Simulation summary

When Cs<sub>2</sub>GeF<sub>6</sub> (Fm-3m) is calculated with DFT-r2SCAN, the ε<sub>∞</sub> (r2SCAN) is 2.02.
We ran DFT-r2SCAN on SrGeTeO<sub>6</sub> (P312) and found that its ε<sub>∞</sub> (r2SCAN) is 3.22.
We ran DFT-r2SCAN on Na<sub>2</sub>GeP<sub>2</sub>S<sub>6</sub> (P312) and found that its ε<sub>∞</sub> (r2SCAN) is 5.38.
When Cu<sub>2</sub>CaS<sub>2</sub> (P-3m1) is calculated with DFT-r2SCAN, the ε<sub>∞</sub> (r2SCAN) is 7.40.
We ran DFT-r2SCAN on ThAu<sub>2</sub>SrO<sub>4</sub> (C2/m) and found that its ε<sub>∞</sub> (r2SCAN) is 4.45.
We ran DFT-r2SCAN on KReO4 (I41/amd) and found that its ε<sub>∞</sub> (r2SCAN) is 2.41.
When ordered Mg<sub>0.5</sub>Zn<sub>0.5</sub>TiO<sub>3</sub> (R3) is calculated with DFT-r2SCAN, the ε<sub>∞</sub> (r2SCAN) is 4.86.
We ran DFT-r2SCAN on YbClF (P4/nmm) and found that its ε<sub>∞</sub> (r2SCAN) is 3.64.